Calculations on Cs2Pb2Cl3Br3 [P-4m2] with PBEsol+D3 (remark: doubtful: it includes the strain energy of another functional's geometry) yield an enthalpy of formation of -1.60 eV atom⁻¹.
Calculations on InBP$_{2}$ [P$\bar{4}$m2, No. 115] with r2SCAN+rVV10 yield an enthalpy of formation of -0.02 eV atom⁻¹.
Calculations on ordered PbS$_{0.5}$Se$_{0.5}$ [R$\bar{3}$m, No. 166] with PBE (remark: doubtful: it includes the strain energy of another functional's geometry) yield an enthalpy of formation of -0.56 eV atom⁻¹.
Calculations on ordered Sn$_{0.75}$Si$_{0.25}$O$_{2}$ [Cmmm, No. 65] with PBE (remark: doubtful: it includes the strain energy of another functional's geometry) yield an enthalpy of formation of -1.79 eV atom⁻¹.
Calculations on CuNiSb$_{2}$ [P$\bar{3}$m1, No. 164] with PET-OMat-S (machine-learned potential) yield an enthalpy of formation of -0.15 eV atom⁻¹.
Calculations on Ga2CS [P3m1] with LDA yield an enthalpy of formation of -0.09 eV atom⁻¹.
With RPBE, we obtain for Os$_{2}$MgZn$_{4}$Ga [R$\bar{3}$m, No. 166] an enthalpy of formation of 0.20 eV atom⁻¹.
Calculations on AlB$_{2}$N$_{2}$P [P3m1, No. 156] with PBEsol yield an enthalpy of formation of -0.72 eV atom⁻¹.
With PBEsol, we obtain for ordered Ti$_{6}$InSn$_{0.5}$Si$_{0.5}$ [P$\bar{6}$m2, No. 187] an enthalpy of formation of -0.29 eV atom⁻¹.
With PBEsol, we obtain for Ru4GeSi3 [R3] an enthalpy of formation of -0.60 eV atom⁻¹.
With PBEsol, we obtain for ordered MoS$_{0.5}$Se$_{1.5}$ [P3m1, No. 156] (remark: doubtful: it includes the strain energy of another functional's geometry) an enthalpy of formation of -0.78 eV atom⁻¹.
As measured, SnO2 (rutile, P42/mnm) has a formation enthalpy of -138.8 kcal/mol, or -2.006 eV/atom. With r²SCAN, we obtain for fluorite-type tin(IV) oxide [Fm$\bar{3}$m, No. 225] an enthalpy of formation of -1.62 eV atom⁻¹.